{"compound": "NH3 adsorbed on Ir(211) precovered with 1.8 CH2CHCH2 per nm²", "system": "1.09 nm² cell", "method": "rev-vdW-DF2", "remark": "this method missed its lab check on clean surfaces", "adsorption energy (negative if bound) [eV]": -1.14, "change in adsorption energy from the clean surface (positive if weaker) [eV]": 0.32}
{"compound": "gas-phase ion-pair formation e⁻ + TeMePh → TeMe⁻ + Ph⁺ + e⁻", "method": "r2SCAN-D4//ωB97X-D3(BJ)", "remark": "not checked against measurements", "thermochemical threshold energy at 0 K [eV]": 9.12}